hydroxylated (0001) surface of wurtzite ZnO with 5.6 bridging OH groups per nm², Sn atom (in C3H9Sn; bonded to 3 C, and to O of the surface) of the adsorbed product of the step O-H* + SnMe4 → O-SnMe3* + CH4, adsorbate coverage of 0.92 per nm² by PBEsol ΔSCF on r2SCAN+rVV10 geometries (remark: its lab check passed, but had no case like this; the slab has an unscreened polarization field; the slab's own field lowers the top's lines by roughly 0.2 eV against the substrate's; its calibration, in a metal, may not carry over; the product may have lower forms) → Sn 3d5/2 core ionization energy (relative to the vacuum level of the surface with no adsorbate, calibrated using one experimental peak) 489.72 eV